We ran DD-PBE0 on HSE06 geometries on V(B)–C(B) in hexagonal boron nitride (at the measured lattice, charge -1, spin 1/2, about Cs symmetry, nucleus: B with 3 N at 1.39 to 1.47 Å, 1.39 Å from the atom with the most spin) and found that its isotropic ¹¹B hyperfine coupling constant is -8.85 MHz, its axial part b of the boron-11 hyperfine tensor (where A∥ = a + 2b) is 3.40 MHz, its e²qQ/h for ¹¹B is 3.65 MHz and its net spin within the atom's Voronoi cell is -0.004 electrons.